Rh1 W3 (space group Immm, No. 71) | r²SCAN+rVV10 | mean density of states in a window of roughly ±0.2 eV centred on EF 0.880 states/eV per atom | mean Fermi speed 3.658 10⁵ m/s